Relaxed structures from a DFT study of the aqueous cleavage of the Si-O bond of SiF3-OSiH3 (a cluster model of SiO2) by HF; 2 further explicit waters

They can include metastable forms and fragments. Learned potentials proposed many of the starting structures.

The reactants' complex (4 F, 8 H, 3 O and 2 Si atoms, singlet), relaxed in B3LYP-D4 in a continuum of water:
17
pbc="F F F"
F -1.632 -1.328 2.357
Si -0.524 -0.247 2.017
F -1.243 1.038 1.431
F 0.053 0.219 3.425
O 0.662 -0.795 1.133
Si 1.276 -1.724 -0.107
F -1.707 -1.012 -0.539
O -1.268 0.99 -1.839
O 0.812 2.329 -0.755
H 0.536 -3 -0.178
H 1.178 -0.969 -1.372
H 2.694 -1.968 0.234
H -1.528 -0.188 -1.1
H -1.023 0.777 -2.753
H -0.485 1.469 -1.454
H 1.607 1.784 -0.643
H 0.591 2.625 0.143

The products' complex (4 F, 8 H, 3 O and 2 Si atoms, singlet), relaxed in B3LYP-D4 in a continuum of water:
17
pbc="F F F"
F 0.185 3.1 -0.277
Si 0.14 1.586 -0.959
F 1.474 1.859 -1.914
F -0.99 1.018 0.121
O -0.466 -2.015 0.117
Si -1.231 -1.726 1.584
F -0.962 1.986 -2.127
O 0.196 -0.173 -1.593
O 1.441 0.995 0.378
H -1.369 -3.022 2.29
H -0.434 -0.792 2.411
H -2.556 -1.157 1.27
H 1.146 1.021 1.305
H 0.998 -0.442 -2.071
H -0.055 -0.91 -0.946
H 2.314 1.423 0.343
H 0.167 -2.75 0.068

An intermediate (4 F, 8 H, 3 O and 2 Si atoms, singlet), relaxed in B3LYP-D4 in a continuum of water:
17
pbc="F F F"
F 1.582 -2.538 0.323
Si 1.254 -1.165 -0.493
F -0.355 -1.67 -0.649
F 2.879 -0.71 -0.356
O 0.774 0.22 0.324
Si 1.755 1.395 1.024
F 1.39 -1.148 -2.117
O -2.873 -0.705 -1.012
O -1.759 0.909 0.493
H 0.802 2.347 1.64
H 2.616 0.8 2.068
H 2.56 2.092 -0.001
H -2.106 -1.31 -1.082
H -2.324 0.255 -0.144
H -3.58 -1.218 -0.588
H -0.786 0.626 0.422
H -1.828 1.819 0.148

An intermediate (4 F, 8 H, 3 O and 2 Si atoms, singlet), relaxed in B3LYP-D4 in a continuum of water:
17
pbc="F F F"
F -0.137 2.029 0.809
Si 0.608 0.574 1.157
F 1.409 -0.882 1.147
F -0.457 0.153 2.354
O -0.511 -0.142 -0.141
Si -1.746 0.665 -0.991
F 1.702 1.282 2.189
O 1.788 1.032 -0.333
O -0.185 -2.593 -0.701
H -1.154 1.724 -1.83
H -2.73 1.202 -0.034
H -2.346 -0.396 -1.828
H 2.661 0.604 -0.33
H 0.513 -2.954 -0.129
H 1.936 1.982 -0.486
H -0.972 -3.129 -0.508
H -0.379 -1.15 -0.345
